DFT results

- amorphous HfO2 with 6.7 OH per nm², HfCl4 adsorbed on a full inhibitor layer of FC6H4NH2 (bound by FC6H4NH2 + OH* → C6H5NF* + H2O; 3.3 per nm²), 1.19 nm² cell: transition-state theory on r2SCAN+rVV10 (remark: not checked against measurements; it binds more strongly between the inhibitors; one patch of a glass that a learned potential made; rates may be too high at low temperature; with estimated vibrations) Arrhenius E_des for intact molecular desorption at 250 °C 0.74 eV, log10 A (s⁻¹), molecular desorption, 250 °C 18.2, log10 of the molecular desorption rate constant in s⁻¹ at 150 °C 9.3, log10 of the molecular desorption rate constant in s⁻¹ at 250 °C 11.0, log10 of the molecular desorption rate constant in s⁻¹ at 350 °C 12.2